bare TiN(100), Br atom (in Br3Si; bonded to Si) of reacted SiBr4 (split into Br3Si (on Ti) and Br (on Ti)), coverage 0.86 per nm² | r2SCAN+rVV10 (remark: other products may be lower) | d_Br-Si: 2.24 angstrom | vertical position with respect to the top non-H surface atom prior to adsorption: 4.6 angstrom